First-principles data

| Crystal | Symmetry | System | Theory | Remark | Binding-energy shift of the Ca 2p photoemission peak from its position in the defect-free material [eV] | Initial-state component of the calcium 2p XPS chemical shift, referenced to the defect-free host [eV] | Final-state relaxation contribution to the Ca 2p BE shift from the perfect-lattice value [eV] |
|---|---|---|---|---|---|---|---|
| cubic calcium fluoride (CaF2) | #225 | F-site O next to F-site O, charge 0, atom: Ca with 2 O at 2.25 to 2.26 Å and 6 F at 2.30 to 2.38 Å, 2.3 Å from the defect | r²SCAN ΔSCF | such values missed their lab check, which had only other elements | -0.98 | -0.70 | -0.28 |